Calculated properties

crystal & space group & case & functional & remark & result \\
\hline
PdFePtNi & Pmmm & - & GGA-PBE & - & unit-cell parameter a 3.664 Å; b-axis length 3.846 Å; c lattice constant 3.870 Å; ρ 12.67 g/cc; average nearest-neighbour interatomic distance 2.656 Å; average distance between Pt and its 12 nearest neighbours 2.683 Å \\
NiClBr & - & sheet, parallel bilayer, Cl-on-Ni stacking & DFT-LDA & doubtful & E_vac − E_CBM 5.28 eV \\
trigonal PbSiGe2 & P3m1, No. 156 & - & GGA-PBEsol & - & volume per atom 26.0 Å^3/atom \\
TaS2 (tantalum disulphide) & - & sheet & optB88-vdW & - & ΔEf -1.23 eV atom⁻¹ \\
InS & - & sheet, two layers, turned 180°, S over a hollow & rVV10 & - & calculated Eg (direct) 1.059 eV \\
trigonal AlInAs2 & P3m1, No. 156 & - & MACE-MPA-0 (machine-learned potential) & - & volume per atom 26.4 Å^3/atom \\
rhombohedral InGaAsSb & R3m, No. 160 & - & GGA-PBEsol & - & ρ 5.579 g/cc; average nearest-neighbour interatomic distance 2.547 Å; unit-cell parameter a 4.314 Å; c lattice constant 21.12 Å; average distance between In and its 4 nearest neighbours 2.687 Å \\
rhombohedral Nb2S2TeSe & R3m, No. 160 & 2/2 superlattice & PBE+D3(BJ) & - & ρ 6.083 g/cc; average nearest-neighbour interatomic distance 2.538 Å; unit-cell parameter a 3.423 Å; c lattice constant 73.70 Å; average distance between Se and its 3 nearest neighbours 2.615 Å; average distance between Te and its 3 nearest neighbours 2.793 Å \\
tetragonal BaSrTi2O6 (BST 50/50) & P4mm, No. 99 & 1/1 superlattice & GGA-PBE & - & ρ 5.382 g/cc; average nearest-neighbour interatomic distance 2.084 Å; unit-cell parameter a 3.968 Å; c lattice constant 8.165 Å; average distance between Ba and its 12 nearest neighbours 2.870 Å; average distance between Sr and its 12 nearest neighbours 2.802 Å \\
Cd2AsI & - & sheet, 2L, θ = 180°, I-over-hollow registry & DFT-LDA & doubtful & work function 4.56 eV \\
NiAs-type nickel bismuthide & - & - & r²SCAN & - & DOS near EF (about ±0.4 eV) 0.623 states/eV per atom \\
orthorhombic SnZrSe2S2 & Cmm2, No. 35 & 4/4 superlattice & GGA-PBE & - & DOS near EF (about ±0.4 eV) 0.199 states/eV per atom \\
BaSrAl8 & P4/mmm & 1 + 1 superlattice & r2SCAN+rVV10 & - & calculated bandgap energy 0.00 eV \\
PdBrCl & P3m1 & 3 + 3 superlattice & vdW-DF-cx & - & volume per atom 21.7 Å^3/atom \\
PtClBr & - & sheet, two layers, parallel, Br over Br & r2SCAN+rVV10 & - & calculated bandgap energy 0.00 eV \\
orthorhombic TaZrSi2 & Pmn2_1, No. 31 & - & PET-MAD-S 1.6 (machine-learned potential) & - & volume per atom 16.2 Å^3/atom \\